{"formula": "Sc4Ta2C5", "sg": "C2/m, monoclinic", "xc": "DFT-r2SCAN", "remark": "the magnetic order is undecided", "magnetic moment [μ_B/atom]": 0.05}
{"formula": "MgZn3O4", "sg": "Cm, monoclinic", "xc": "DFT-HSE06", "magnetic moment [μ_B/atom]": 0.00}
{"formula": "BaCa5YBi2AlO6", "sg": "Cmcm, orthorhombic", "xc": "DFT-r2SCAN", "magnetic moment [μ_B/atom]": 0.00}
{"formula": "Ba2Zr2TiO8", "sg": "Cm, monoclinic", "xc": "DFT-r2SCAN", "magnetic moment [μ_B/atom]": 0.00}
{"formula": "LiBiCuSbS4", "sg": "Pmn2_1, orthorhombic", "xc": "r2SCAN+D4", "magnetic moment [μ_B/atom]": 0.00}
{"formula": "CoBeSi", "sg": "Pnma, orthorhombic", "xc": "DFT-r2SCAN", "magnetic moment [μ_B/atom]": 0.00}
{"formula": "GdMoN3", "sg": "C2/c, monoclinic", "xc": "DFT-r2SCAN", "magnetic moment [μ_B/atom]": 0.00}
{"formula": "AgCuP2N4", "sg": "I-4", "xc": "HSE06+D3", "magnetic moment [μ_B/atom]": 0.00}